Compound	Symmetry	System	Functional	Remark	Result
tetragonal Os$_4$Al$_4$Ge$_3$	P-4c2	(102) slab	r2SCAN	may be polar	surface energy 2.17 J/m2
Mo3N4	Pnnm	-	PBEsol	-	modulus of elasticity in shear 198 GPa; Young modulus 486 GPa
monoclinic Li$_5$Ir$_4$F	P2/m	-	r2SCAN+rVV10	the magnetic order is undecided	maximum local magnetic moment 0.14 μB; volume magnetization μ$_{0M}$ 0.00 T; magnitude of the spin polarization at the Fermi level 0.00 %; energy of the lowest non-ferromagnetic order relative to the ferromagnetic state 0.0 meV per magnetic atom
ZrTiB4	P6/mmm	(0001) surface	r2SCAN	-	surface energy 4.00 J/m2
orthorhombic AgCuHg$_2$AsI$_3$	Pmc2$_1$	temperature: 600	PET-MAD, anharmonic (SCPH), on a structure that the potential relaxed and DFT didn't	-	minimum static SCPH frequency in the supercell at 600 K with a machine-learning interatomic potential 6 1/cm; static-limit frequency of the lowest-lying mode that doubles the unit cell, from SCPH at 600 K with a machine-learned force field 6 1/cm; static ω(Γ) of the lowest optical branch at T = 600 K (SCPH, MLIP) 15 1/cm; static frequency of the lowest-lying zone-centre optic mode, provided it is polar, at 600 K by SCPH with a machine-learning interatomic potential 15 1/cm; SCPH anharmonicity parameter σ at T = 600 K with quantum nuclear motion, using a machine-learning interatomic potential 0.52; volume at 600 K from SCPH with a machine-learned potential 33.92 Å³ per atom
hexagonal LiVS$_2$	P6$_3$/mmc	-	r2SCAN+rVV10	-	total magnetic moment per atom 0.00 μB/atom
cubic Mo$_6$OsGe	Pm-3	-	r2SCAN	-	calculated electronic band gap 0.00 eV
monoclinic TeSe$_2$	P2/c	temperature: 300, bands: hse06, carriers: holes, doping: 19	strained cells' levels (r2SCAN, without spin-orbit coupling)	-	hole deformation potential 1.0 eV
cubic Ag$_3$Ga$_3$W$_2$O$_{12}$	Ia-3d	temperature: 300	Boltzmann equation in r2SCAN+U	-	r2SCAN+U BTE lattice thermal conductivity κ$_{lat}$ at 300 K, averaged over x, y and z 1.64 W m⁻¹ K⁻¹; lattice thermal conductivity along the least conductive direction at 300 K (BTE, r2SCAN+U) 1.64 W m⁻¹ K⁻¹; lattice thermal conductivity anisotropy κ$_{max}$/κ$_{min}$ at 300 K (r2SCAN+U, BTE) 1.00; mode-averaged phonon linewidth normalized by frequency at 300 K in r2SCAN with a Hubbard U correction 4.0 %; r2SCAN+U coherence fraction κ$_C$/(κ$_P$ + κ$_C$) at 300 K 46 %
monoclinic Na$_3$YBr$_6$	P2$_1$/c	temperature: 300	Boltzmann equation in r2SCAN	-	average frequency-normalised phonon linewidth at 300 K (Boltzmann transport, r2SCAN) 29.90 %
monoclinic Sr$_4$Cu$_2$O$_7$	P2$_1$/c	-	r2SCAN+U	-	mass density 5.43 g/cm^3; decomposition energy (negative if stable) -1 meV per atom
Sr4Re6O19	P-3m1	(10-10) surface	r2SCAN	-	vacuum work function 3.78 eV
tetragonal SiSe$_4$	P-4	-	r2SCAN+rVV10	-	average volume per atom 26.3 Å³ per atom
TiSnO3	I4/m	-	HSE06 with spin-orbit coupling where it matters, averaged at 300 K	-	avg. m$_h$* at the HSE06 level 0.86 m₀
orthorhombic Sc$_3$BiSb$_2$	Cmcm	-	r2SCAN	-	average volume per atom 26.5 Å³ per atom
orthorhombic Tb$_3$ZrS$_6$	Pnnm	-	r2SCAN	-	current spin polarization P (majority minus minority) 0.00 %; plasma frequency anisotropy ω$_p$,max/ω$_p$,mid 3.3